an O vacancy near the interface of orthorhombic HfO2(100) on amorphous SiO2, 1.8 Å into the orthorhombic HfO2 from interface 1, at a site bonded to 3 Hf by r2SCAN (remark: one site in one model; the same calculation in HSE06 missed its lab check) => effective U for charge state 0 1.04 eV, effective U for charge state -1 -0.27 eV
Ge vacancy near the GeO$_{2}$/Ge(001) interface, depth 3.5 Å in Ge (interface 1), site coordinated by 4 Ge by TASK (remark: one site in one model; not converged with the cell's size; the same calculation in HSE06 missed its lab check) => effective U for charge state -3 0.29 eV
O vacancy near the amorphous-Al$_{2}$O$_{3}$/bixbyite-In$_{2}$O$_{3}$(001) interface, 7.2 Å into bixbyite In$_{2}$O$_{3}$ from interface 2, site bonded to 4 In by HISS (remark: one site in one model; the same calculation in HSE06 missed its lab check) => effective U for charge state +1 0.01 eV
interstitial O near the interface of orthorhombic Hf0.5Zr0.5O2(100) on amorphous SiO2, 0.8 Å into the amorphous SiO2 from interface 2, bonded to 1 O + 1 Si at charge +2, bonded to 1 Hf + 2 Si at charge -2 by TASK (remark: one site in one model; the same calculation in HSE06 missed its lab check) => effective U for charge state 0 1.61 eV
interstitial H near the interface of pseudomorphic Al0.5Ga0.5N on GaN(0001), 6.3 Å into the Al0.5Ga0.5N from interface 1, the Ga face, (0001), of GaN against Al0.5Ga0.5N, bonded to 1 Ga + 1 N at charge +1, bonded to 1 Al + 2 Ga at charge -1 by TASK (remark: one site in one model; the H stays a proton, with its electrons on the stack's own atoms; its depth differs with its charge; the same calculation in HSE06 missed its lab check) => effective U for charge state 0 -2.23 eV
interstitial H near the amorphous Al$_{2}$O$_{3}$/β-Ga$_{2}$O$_{3}$($\bar{2}$01) interface, 0.2 Å into the β-Ga2O3 from interface 1, bonded to 1 O at charge +1, bonded to 3 Al at charge -1 by HSE06 (remark: one site in one model; includes a wider rearrangement of the stack; not converged with the cell's size; this method missed its lab check) => effective U for charge state 0 -3.05 eV
H_i near the SiO$_{2}$/Si$_{0.75}$Ge$_{0.25}$(110) interface, Si$_{0.75}$Ge$_{0.25}$ strained to Si, Si$_{0.75}$Ge$_{0.25}$ side of interface 1, 0.2 Å in, coordinated by 1 Si when charged +1 and by 1 Si when charged -1 by r2SCAN (remark: one site in one model; its rebonding leaves an atom further out short of a bond; its depth differs with its charge; the same calculation in HSE06 missed its lab check) => effective U for charge state 0 -0.65 eV
near-interfacial O_i defect in an a-HfO$_{2}$/a-In$_{2}$O$_{3}$ stack, inside the amorphous HfO$_{2}$ film, 2.5 Å off interface 1, +2 state bonded to 2 hafnium and 1 oxygen, -2 state bonded to 3 hafnium by TASK (remark: one site in one model; includes a wider rearrangement of the stack; the defect moves or rebonds away from this site; not converged with the cell's size; its depth differs with its charge; the same calculation in HSE06 missed its lab check) => effective U for charge state -1 -1.17 eV
O interstitial in amorphous In-Ga-Zn-O (In:Ga:Zn = 1:2:1), site hosting a peroxide anion at net defect charge 0, cation–O distances 1.87 Å (Ga) and 2.22 Å (Zn) for one atom, 1.96 Å (Zn) and 2.15 Å (In) for the other by HISS (remark: a learned potential made the glass; not checked against measurements, and a related check on crystals missed; a single hole may be bound too weakly; one site in one model; includes a lasting rearrangement of the glass) => effective Hubbard correlation energy U of the defect -0.58 eV
an O vacancy near the interface of amorphous La2O3 on amorphous HfO2, 1.2 Å into the amorphous HfO2 from interface 2, at a site bonded to 3 Hf + 1 La by r2SCAN (remark: one site in one model; a lower structure may be missing; the same calculation in HSE06 missed its lab check) => effective U for charge state +1 -0.16 eV
C substituting for Si close to the interface between SiO$_{2}$ and 4H-SiC(11$\bar{2}$0), 2.1 Å from interface 2 in a-SiO$_{2}$, coordinated by 4 O by HSE06 (remark: one site in one model; includes a wider rearrangement of the stack; involves a charge that breaks a bond of the interface's own; this method missed its lab check) => effective U for charge state 0 0.65 eV
a Ga vacancy near the interface of SiO2 on the polar faces of Al0.25Ga0.75N, 5.8 Å into the Al0.25Ga0.75N from interface 1, the metal face, (0001), of Al0.25Ga0.75N against SiO2, at a site bonded to 4 N by r2SCAN (remark: one site in one model; a broken-symmetry spin state; the same calculation in HSE06 missed its lab check) => effective U for charge state 0 0.80 eV
N on O's site in amorphous Ga-Zn oxide (Ga:Zn = 1:2), at an O site originally bonded to Ga at 1.86 Å, Ga at 1.88 Å, Zn at 1.96 Å by HSE06 (remark: a learned potential made the glass; not checked against measurements, and a related check on crystals missed; a single hole may be bound too weakly; one site in one model) => effective Hubbard correlation energy U of the defect 0.38 eV
interstitial O near the interface of amorphous HfO2 on amorphous Al2O3, 3.2 Å into the amorphous HfO2 from interface 2, bonded to 1 Al + 1 Hf + 1 O at charge +2, bonded to 1 Al + 2 Hf at charge -2 by HSE06 (remark: one site in one model; its depth differs with its charge; this method missed its lab check) => effective U for charge state -1 -1.06 eV
missing oxygen atom near the interface of o-Hf$_{0.5}$Zr$_{0.5}$O$_{2}$(100) on a-Al$_{2}$O$_{3}$, depth 2.1 Å into o-Hf$_{0.5}$Zr$_{0.5}$O$_{2}$ measured from interface 1, 2 Hf + 1 Zr coordination by TASK (remark: one site in one model; the same calculation in HSE06 missed its lab check) => effective U for charge state +1 0.33 eV, effective U for charge state 0 0.91 eV, effective U for charge state -1 -0.30 eV
interstitial Si near the interface of HfO2/SiO2 on Si(001), 2.5 Å into the amorphous HfO2 from interface 2, the first interface of SiO2 with HfO2, bonded to 1 Hf + 3 O at charge +2, bonded to 1 Hf + 3 O at charge 0 by HISS (remark: one site in one model; includes a wider rearrangement of the stack; not converged with the cell's size; the same calculation in HSE06 missed its lab check) => effective U for charge state +1 -0.57 eV
near-interfacial O_i defect in an a-HfO$_{2}$/a-InGaZnO$_{4}$ stack, within amorphous InGaZnO$_{4}$ at 5.9 Å from interface 2, bonding changes from 1 In + 1 O + 1 Zn at charge 0 to 1 Ga + 1 In + 1 Zn at charge -2 by HSE06 (remark: one site in one model; its depth differs with its charge; this method missed its lab check) => effective U for charge state -1 -0.98 eV
N_O defect near the interface between amorphous Al$_{2}$O$_{3}$ and the amorphous InGaZnO$_{4}$ beneath it, 2.6 Å from interface 2 in a-Al$_{2}$O$_{3}$, coordinated by 2 Al by HISS (remark: one site in one model; its depth differs with its charge; the same calculation in HSE06 missed its lab check) => effective U for charge state 0 1.02 eV
Si vacancy near the HfO$_{2}$/Si(001) interface, 3.0 Å into the Si from interface 2, the lower (001) face of Si against HfO2, at a site bonded to 4 Si by HSE06 (remark: one site in one model; a nearby site is lower; a lower state of another sort isn't counted; not converged with the cell's size; a broken-symmetry spin state; this method missed its lab check) => effective U for charge state +1 0.27 eV, effective U for charge state 0 0.47 eV
near-interfacial O_i defect in an a-La$_{2}$O$_{3}$/a-SiO$_{2}$ stack, 2.0 Å into the amorphous SiO2 from interface 1, bonded to 1 La + 1 O + 1 Si at charge 0, bonded to 2 Si at charge -2 by HISS (remark: one site in one model; includes a wider rearrangement of the stack; the defect moves or rebonds away from this site; not converged with the cell's size; its depth differs with its charge; the same calculation in HSE06 missed its lab check) => effective U for charge state -1 -2.05 eV
O vacancy near the interface of SiO2 on Si3N4 (model 2), 1.3 Å from interface 1 in a-SiO$_{2}$, coordinated by 2 Si by TASK (remark: one site in one model; includes a wider rearrangement of the stack; the same calculation in HSE06 missed its lab check) => effective U for charge state -1 0.87 eV
N on O's site in amorphous In-Ga-Zn oxide (In:Ga:Zn = 5:1:6), at an O site originally bonded to Ga at 1.82 Å, Zn at 1.85 Å, In at 2.06 Å by HISS (remark: a learned potential made the glass; not checked against measurements, and a related check on crystals missed; a single hole may be bound too weakly; one site in one model) => effective Hubbard correlation energy U of the defect 0.17 eV
missing O atom near the interface of amorphous ZrO$_{2}$ with amorphous Al$_{2}$O$_{3}$, 0.1 Å from interface 1 in a-Al$_{2}$O$_{3}$, coordinated by 2 Al and 1 Zr by TASK (remark: one site in one model; the same calculation in HSE06 missed its lab check) => effective U for charge state 0 1.40 eV, effective U for charge state -1 0.60 eV
Ga_As near the Al$_{2}$O$_{3}$/cation-terminated In$_{0.5}$Ga$_{0.5}$As(001) interface, interface 1, upper (001) surface of In$_{0.5}$Ga$_{0.5}$As, cation-terminated, adjoining Al$_{2}$O$_{3}$: site 2.6 Å within In$_{0.5}$Ga$_{0.5}$As, bonded to 2 Ga + 2 In by TASK (remark: one site in one model; includes a wider rearrangement of the stack; not converged with the cell's size; its depth differs with its charge; the same calculation in HSE06 missed its lab check) => effective U for charge state +1 -0.72 eV, effective U for charge state 0 1.34 eV
interstitial O atom close to the interface between Al$_{2}$O$_{3}$ and 4H-SiC(0001), 0.4 Å into the amorphous Al2O3 from interface 2, the C face, (000-1), of 4H-SiC against Al2O3, bonded to 1 C + 2 Si at charge +2, bonded to 1 Al + 1 C at charge -2 by TASK (remark: one site in one model; includes a wider rearrangement of the stack; involves a charge that breaks a bond of the interface's own; not converged with the cell's size; the same calculation in HSE06 missed its lab check) => effective U for charge state 0 1.25 eV, effective U for charge state -1 -0.33 eV
interstitial O close to the interface of Al$_{2}$O$_{3}$ on the Ga-terminated (001) surface of GaAs, 0.5 Å into the GaAs from interface 2, the lower cation-terminated (001) face of GaAs against Al2O3, bonded to 1 As + 1 Ga at charge 0, bonded to 1 Al + 2 Ga at charge -2 by HSE06 (remark: one site in one model; its depth differs with its charge; this method missed its lab check) => effective U for charge state -1 -1.47 eV
a Ga vacancy near the interface of pseudomorphic Al0.25Ga0.75N on GaN(0001), 1.0 Å into the Al0.25Ga0.75N from interface 2, the N face, (000-1), of GaN against Al0.25Ga0.75N, at a site bonded to 4 N by r2SCAN (remark: one site in one model; the defect moves or rebonds away from this site; a broken-symmetry spin state; the same calculation in HSE06 missed its lab check) => effective U for charge state +1 0.35 eV